1. MgHgCd<sub>2</sub>Se<sub>4</sub> [I-42m, no. 121]: GW (G0W0 from r2SCAN) computed electronic band gap 1.87 eV